{"formula": "CSi9", "sg": "I-4m2", "xc": "SevenNet-l3i5 (machine-learned potential)", "C44 [GPa]": 61.10, "Hill-averaged Poisson ratio": 0.294, "hardness (Vickers, empirical estimate) [GPa]": 7.199, "speed of sound (longitudinal, polycrystalline) [km s⁻¹]": 8.243, "polycrystalline shear wave velocity [km s⁻¹]": 4.452, "Debye temperature Θ_D from the average sound velocity [K]": 561.6}
{"formula": "Al4SbAs3", "sg": "P-43m", "case": "ε_[001] = -1.5%, uniaxial", "xc": "PBEsol+D3(BJ)", "atomic volume [Å³/atom]": 23.7}